First-principles data

- Cs4AuH3 (space group Pmmm): DFT-PBEsol calculated E_g 1.32 eV
- Pt3Rh3Al2 (space group Pmmm): hybrid DFT (HSE06) calculated E_g 0.00 eV